DFT results

rev-vdW-DF2 gives the surface reaction Rh(CH₂CHCH₂)(CO)₂* + O* ⟶ Rh(CO)₂* + CH₂CH(CH₂)O* on the Rh(211) slab (remark: this method puts whole depositions too far uphill) a reaction energy with each species adsorbed separately of 0.99 eV.
rev-vdW-DF2//r2SCAN+rVV10 gives the reaction Ru(tmm)(CO)3 → Ru(tmm)(CO)2* + CO* (Ru(tmm)(CO)3 = tricarbonyl(trimethylenemethane)ruthenium) at a full inhibitor layer of diethyl sulfide (bound by Et2S → C4H9S* + ½ H2; 2.7 per nm²) on bare Cu(111) surface (1.48 nm² cell) (remark: not checked against measurements; the inhibitors move aside, over an unknown barrier) an E(adsorbed products) − E(separated reactants) of 0.79 eV.
RPBE//rev-vdW-DF2 gives the bond scission of adsorbed CF₃C(O)O that gives CF₃CO* and O* on iridium (111) (remark: not checked against measurements) a reaction energy with each species adsorbed separately of 0.57 eV.
r2SCAN+rVV10 predicts that the reaction [C3H7O]* + HfCp(NMe2)3 → NMe2* + [C3H7O]Hf(C5H5)(NMe2)2 (HfCp(NMe2)3 = (cyclopentadienyl)tris(dimethylamido)hafnium) at a full inhibitor layer of isopropanol (bound by iPrOH → C3H7O* + ½ H2; 3.8 per nm²) on bare Ru(0001) surface (1.57 nm² cell) (remark: not checked against measurements; the separated products may be too high) has a reaction energy including product desorption, relative to the separated reactants of -0.10 eV.
rev-vdW-DF2 gives the reaction Mo(NH3)(CO)3* → Mo(NH3)(CO)2* + CO* on Mo/N-terminated β-Mo2N(001) (remark: this method puts whole depositions too far uphill; the surface itself rearranges) a reaction energy with each species adsorbed separately of -0.57 eV.
optB88-vdW//rev-vdW-DF2 predicts that the reaction Co(tmeda)Cl2* → Co(CH3N(CH3)CH2CHN(CH3)CH3)Cl2* + H* on Al/Co-terminated CoAl(110) (tmeda: tetramethylethylenediamine) (remark: this method puts whole depositions too far uphill) has a reaction energy with each species adsorbed separately of -0.45 eV.
RPBE//r2SCAN+rVV10 gives the etch step *AlF + *F → AlF2(g) (the Al is an adatom, and takes F from the terrace) on Al(111) with 8.2 F per nm² on its terrace (1.10 nm² cell) (remark: not checked against measurements; the initial surface has a lower form) a reaction energy, final state the adsorbed product in its most stable form found of -0.72 eV.
r2SCAN+rVV10//rev-vdW-DF2 gives the formation of acac* and O* from CH₃C(O)₂CHC(CH₃)O* on the (111) surface of Mo (acac: acetylacetonate) (remark: not checked against measurements) a reaction energy with each species adsorbed separately of -0.72 eV.
r2SCAN+rVV10//rev-vdW-DF2 predicts that the reaction cyclo[CCHCHCHCH]* → CHCHCHCHC* on Si-terminated tetragonal MoSi2(112) (remark: not checked against measurements; the surface itself rearranges) has a reaction energy with each species adsorbed separately of -0.44 eV.
optB88-vdW//r2SCAN+rVV10 predicts that the reaction ZrCl4 → ZrCl3* + Cl* at a full inhibitor layer of butanethiol (bound by BuSH → C4H9* + S* + ½ H2; 2.7 per nm²), less one molecule per cell, on bare W(110) surface (1.48 nm² cell) (remark: not checked against measurements) has an E(adsorbed products) − E(separated reactants) of -2.19 eV.
PBE0-D3(BJ) on r2SCAN+rVV10 geometries gives the reaction Mg-O + H2O → Mg-OH + H-O of one molecule with one Mg-O bond in MgAl₂O₄ in the amorphous state (lowest found in a search over such bonds) (remark: the same calculation in r2SCAN+rVV10 missed its lab check on reaction energies; a learned potential made the glass; the search is unsure in glasses with a metal; includes a lasting rearrangement of the glass) a net reaction energy E_rxn (reference: molecule in vacuum and empty glass matrix, negative values favorable) of -0.87 eV.
RPBE//rev-vdW-DF2 predicts that the reaction Cu(CF3C(O)CC(CF3)O)(cod)* → Cu(cod)* + CF3C(O)CC(CF3)O* on Al-terminated θ-CuAl2(001) (cod: 1,5-cyclooctadiene) (remark: this method puts whole depositions too far uphill) has a reaction energy with each species adsorbed separately of -1.07 eV.
HSE06-D3(BJ)//r2SCAN+rVV10 gives the reaction O-[C3H9Si]* + MoCl5 → O-MoCl4* + [C3H9Si]Cl at a full inhibitor layer of (dimethylamino)trimethylsilane (bound by SiMe3(NMe2) + H* → SiC3H9* + C2H7N; 2.8 per nm²), less one molecule per cell, on Cu₂O(100) with a bridging OH density of 5.6 nm⁻², as a model of the native oxide on Cu (1.43 nm² cell) (remark: not checked against measurements; other bonds change too) an E(adsorbed products) − E(separated reactants) of -1.24 eV and a reaction energy including product desorption, relative to the separated reactants of -0.53 eV.
r2SCAN+rVV10 predicts that the reaction [C4H8O]H* + Ru(EtCp)2 → [C4H8O]Ru(EtCp)* + EtCpH (Ru(EtCp)2 = bis(ethylcyclopentadienyl)ruthenium) at a full inhibitor layer of butanal (bound by butanal + H* → C4H9O*; 3.0 per nm²) on hydroxylated monoclinic ZrO2(-111), with 4.5 bridging OH per nm² (1.33 nm² cell) (remark: not checked against measurements) has an E(adsorbed products) − E(separated reactants) of 1.00 eV.
PBE0-D3(BJ) on r2SCAN+rVV10 geometries gives the reaction Si-O + NH3 → Si-NH2 + H-O of one molecule with one Si-O bond in organosilicate glass (SiCOH) with 25% of its bridges as Si-CH₂-Si (Si₃₂C₁₆O₄₈H₃₂ model) (at one 1.64 Å bond picked as typical, with the attacked Si bonded to 2 O and 2 C, and the leaving O to 2 Si at an angle of 131° to the bond) (remark: the same calculation in r2SCAN+rVV10 missed its lab check on reaction energies; the glass is a bond-switching model; other bonds change too) a net reaction energy E_rxn (reference: molecule in vacuum and empty glass matrix, negative values favorable) of 1.44 eV.
RPBE//rev-vdW-DF2 predicts that the reaction CH2NH* → CH2* + NH* on Ru/Si-terminated CsCl-type RuSi(110) (remark: not checked against measurements) has a reaction energy with each species adsorbed separately of 0.26 eV.
r2SCAN+rVV10//rev-vdW-DF2 predicts that the reaction Al(Cp)* → Al* + (Cp)* on Al-terminated Al3Ti(110) (remark: this method puts whole depositions too far uphill) has a reaction energy with each species adsorbed separately of 0.59 eV.
optB88-vdW//rev-vdW-DF2 predicts that the decomposition of chemisorbed or physisorbed AlH₂(CH₃) to surface-bound AlH(CH₃) and H on Al/Ir-terminated IrAl(110) (remark: this method puts whole depositions too far uphill; a bond is so stretched that an adsorbate may be little more than its pieces) has a reaction energy with each species adsorbed separately of -0.22 eV.
optB88-vdW//rev-vdW-DF2 predicts that the reaction ScCl(a) → Sc(a) + Cl(a) on Al₃Sc(111) with a mixed Al/Sc termination (remark: this method puts whole depositions too far uphill) has a reaction energy with each species adsorbed separately of 1.01 eV.
optB88-vdW//rev-vdW-DF2 predicts that the reaction TiH(N(CH3)2)2Cl* → Ti(N(CH3)2)2Cl* + H* on Al-terminated γ-TiAl(110) (remark: this method puts whole depositions too far uphill) has a reaction energy with each species adsorbed separately of -0.07 eV.
rev-vdW-DF2//r2SCAN+rVV10 predicts that the reaction O-H* + B2H6 → O-B2H5* + H2 on amorphous Al2O3 with 7.2 OH per nm² (1.11 nm² cell) (remark: not checked against measurements; one patch of a glass that a learned potential made; the slab has a lower form) has a ΔE_r for non-interacting reactants going to non-interacting products, with the surface annealed of -0.77 eV.
RPBE//r2SCAN+rVV10 gives the reaction O-GaMe2* → O-Ga(CH2)* + CH4 (hydrogen transfer between ligands; following O-H* + GaMe3 → O-GaMe2* + CH4; the grafted Ga is bonded to one O and one OH of the surface) on α-cristobalite SiO2(101) with 4.9 single silanols per nm² (1.63 nm² cell) (remark: not checked against measurements; other bonds change too) a reaction energy with products at infinite separation of -0.60 eV, a surface reaction energy excluding product desorption of -0.51 eV and an energy cost of desorbing the gaseous product from the surface of -0.09 eV.
rev-vdW-DF2//r2SCAN+rVV10 gives the reaction SiHCl* → Si* + HCl(g) (elimination from an adsorbed fragment; the group's Cl leaves with one of its own H atoms) bridging the two atoms of one dimer (Ge and Ge) on 2×1-reconstructed Si(001) with a single atomic layer of Ge at the surface, otherwise H-saturated (2.36 nm² cell) (remark: not checked against measurements) a reaction energy with products at infinite separation of 2.07 eV, a surface reaction energy excluding product desorption of 1.97 eV and an energy cost of desorbing the gaseous product from the surface of 0.10 eV.
rev-vdW-DF2 gives the reaction Al(C2H5)2F* → Al(C2H5)2* + F* on Al/Rh-terminated RhAl(110) (remark: this method puts whole depositions too far uphill) a reaction energy with each species adsorbed separately of 0.83 eV.
optB88-vdW//rev-vdW-DF2 gives the decomposition of chemisorbed or physisorbed CH₂NC to surface-bound CHNC and H on Co/Si-terminated CoSi(100) (remark: not checked against measurements) a reaction energy with each species adsorbed separately of 0.36 eV.
r2SCAN+rVV10 predicts that the reaction HfCl4 → HfCl3* + Cl* on hydroxylated m-HfO₂(1̄11) (2.3 terminal OH/nm², 2.3 bridging OH/nm²) (1.31 nm² cell) (remark: not checked against measurements; other bonds change too) has an E(adsorbed products) − E(separated reactants) of -2.97 eV.
rev-vdW-DF2 gives the SiH₂CH₃* fragmentation step giving CH₃* + SiH₂* on a NiSi(111) slab with an Ni/Si mixed termination (remark: not checked against measurements) a reaction energy with each species adsorbed separately of -0.44 eV.
rev-vdW-DF2//r2SCAN+rVV10 predicts that the reaction H* + H* → H2(g) (recombinative desorption) at the two atoms of one dimer (Si-H and Ge-H) on otherwise clean Si₀.₇₅Ge₀.₂₅(001)-2×1 with its in-plane lattice constant fixed to that of Si (strain −1.0%) (2.36 nm² cell) (remark: not checked against measurements; one random arrangement of the alloy; other bonds change too; the surface rearranged as it relaxed) has a reaction energy with products at infinite separation of 1.25 eV, a surface reaction energy excluding product desorption of 1.19 eV and an energy cost of desorbing the gaseous product from the surface of 0.06 eV.
r2SCAN+rVV10//rev-vdW-DF2 predicts that the reaction Ir(C2H4)2(Cp)* → Ir(cyclo[CCHCHCHCH])(C2H4)2* + H* on Si-terminated IrSi(011) (axes b < a < c) (remark: this method puts whole depositions too far uphill; an adsorbed state has a lower form, perhaps behind a barrier) has a reaction energy with each species adsorbed separately of -1.77 eV.
r2SCAN+rVV10//rev-vdW-DF2 predicts that the elementary step CHCHCCHCH* → CHCHC* + C₂H₂* on Si-terminated PtSi(011) (b < a < c setting) (remark: not checked against measurements) has a reaction energy with each species adsorbed separately of 1.41 eV.
optB88-vdW//rev-vdW-DF2 predicts that the reaction SiN* → N* + Si* on Al/Ni-terminated NiAl(110) (remark: not checked against measurements) has a reaction energy with each species adsorbed separately of 0.42 eV.
r2SCAN+rVV10//rev-vdW-DF2 gives SiCl₃OC(CH₃)(CHC(CH₃)(O))* → acac* + SiCl₃* on the Si-terminated (011) surface of MnP-type RhSi (b < a < c) (acac: acetylacetonate) (remark: not checked against measurements; a lower, chelated state may have been missed) a reaction energy with each species adsorbed separately of -0.30 eV.